Simulation summary

(2×1) Si(100) with one hydrogen atom chemisorbed on each atom of the surface dimers, etch step (*Si)SiI3 → *SiI + SiI2(g) (SiI2 leaving; once the site has reacted with 2 HI), cell area 1.18 nm² | rev-vdW-DF2//r2SCAN+rVV10 (remark: r2SCAN+rVV10 missed its lab check on barriers) | E_act: 1.03 eV | overall energy barrier (largest increase from any state to a subsequent one, including desorption): 1.37 eV
otherwise Cl-covered Ge(001)-2×1, reaction Br* + H* → HBr(g) (recombinative desorption) at the two atoms of one dimer (Ge-Br and Sn-H), 2.56 nm² cell | r2SCAN+rVV10 (remark: this method missed its lab check on barriers) | ΔE‡: 1.30 eV | Ea,rev (from adsorbed products): 0.20 eV | overall energy barrier including desorption (largest rise from any state to a later one): 1.71 eV
otherwise adsorbate-free AlN(10-10), reaction SiH2Cl2(g) + NH2* → NH(SiH2Cl)* + HCl(g) (exchange with a surface group; the two bonds swap partners) at a surface Al atom, adsorbate on an adjacent N: H, cell area: 1.23 nm² | r2SCAN+rVV10 (remark: not checked against measurements; no saddle was found; the reference surface relaxed to a lower form; the surface rearranged as it relaxed) | forward barrier from the adsorbed state: 3.23 eV
GaN (10-10) (clean surface, in-plane strain −1.5%), reaction Ga(CH3)3(g) → Ga(CH3)2* + CH3* (dissociative adsorption; Ga(CH3)2 goes to the N atom and CH3 to the Ga atom) at two bonded surface atoms (bare Ga and bare N), 1.28 nm² supercell | r2SCAN+rVV10 (remark: this method missed its lab check on barriers; no saddle was found; the barrier from the intact adsorbed state is unknown) | Ea from the start of the path: 0.00 eV
otherwise adsorbate-free AlAs(110), reaction SH* → S* + H* (decomposition of an adsorbed fragment; the group's H moves to a surface As atom that is three or more bonds from its site, and its S atom bonds to a surface Al atom that is two bonds from its site) at two bonded surface atoms (Al-SH and As-H), cell area 1.36 nm² | rev-vdW-DF2//r2SCAN+rVV10 (remark: r2SCAN+rVV10 missed its lab check on barriers; the products lie above the transition state; the saddle covers only part of the step) | reaction barrier: 0.44 eV
glassy GaF3, ligand transfer F* + Hacac → acac* + HF, which hands acac to a top Ga atom (originally bonded to 5 F), 1.39 nm² supercell | ωB97M-V//r2SCAN+rVV10 (remark: r2SCAN+rVV10 missed its lab check on barriers; a lower path may exist; one site of one small amorphous model) | activation energy Ea, referenced to the adsorbed state: 0.89 eV | transition state energy with respect to the separated reactants: -0.68 eV | reverse activation barrier relative to an intermediate: 0.50 eV
α-cristobalite SiO2(101) with a surface NH2 density of 4.9 nm⁻², etch step (*O)3Si(NH2) + HF(g) + HF(g) → (*O)2SiF(NH2) + *OH + HF(g) (HF breaking the Si-O back bond, with a second HF as the proton's relay), cell area 1.63 nm² | HSE06-D3(BJ)//r2SCAN+rVV10 with a ωB97M-V cluster correction (remark: r2SCAN+rVV10 missed its lab check on barriers; a higher saddle may lie on the way; the surface is metastable, as it has a lower form) | forward barrier from the adsorbed state: 1.57 eV | TS energy relative to isolated reactants: 0.24 eV | Ea,rev (from adsorbed products): 0.38 eV
β-Si3N4 (0001) slab with 6.0 surface NH2 and 6.0 surface NH per square nanometer, etch step (*N)SiF3 + HCl(g) + H2O(g) → *NH + H2O(g) + SiClF3(g) (HCl breaking the last Si-N back bond, with H2O as the proton's relay; once the site has reacted with 2 HF; the site also has a dative bond), 1.50 nm² supercell | HSE06-D3(BJ)//r2SCAN+rVV10 (remark: r2SCAN+rVV10 missed its lab check on barriers; a higher saddle may lie on the way; other bonds change too; the reference surface relaxed to a lower form; the saddle covers only a later part of the step) | activation energy Ea, referenced to the adsorbed state: 1.45 eV | transition state energy with respect to the separated reactants: -0.27 eV | overall barrier including desorption (largest rise from any state to a later one): 1.75 eV